We ran PBE on Zn2PbSb (Pm, No. 6) and found that its mean distance from the Sb site to its 7 nearest neighbours is 3.051 Å.